[r2SCAN-L] Ir4Sc5Mg(101) (P4/mmm), 12.3 Å slab (remark: doubtful: it includes the strain energy of another functional's geometry): surface energy = 1.97 J/m²
[HSE06] Cu2SrSiS4(100) (I-42m), 12.3 Å slab: surface energy = 0.35 J/m²